Calculated properties

## ordered Ba2Sn0.5Si0.5O4 (No. 6)
DFT (r2SCAN) results
remark: doubtful: the cell and its end members may not have kept one structure
mixing enthalpy with respect to P21/m Ba2SiO4 and P21/m Ba2SnO4: 24.35 meV atom⁻¹

## Ga2AlB2N5 (No. 160)
DFT (r2SCAN) results
remark: without LO-TO splitting
highest phonon wavenumber at q = 0 (without LO–TO splitting): 1182 1/cm

## TlInS (No. 63), -2.4% biaxial strain in the (001) plane, other dimensions held
PET-OMAD-S (machine-learned potential) results
wavenumber of the lowest-lying optical phonon at the Brillouin zone centre (negative if imaginary): 16.58 1/cm

## B2PN (Amm2)
DFT (LDA) results
remark: doubtful: the cell and its end members may not have kept one structure
mixing enthalpy with respect to Fmm2 BN and Fmm2 BP: 383.7 meV atom⁻¹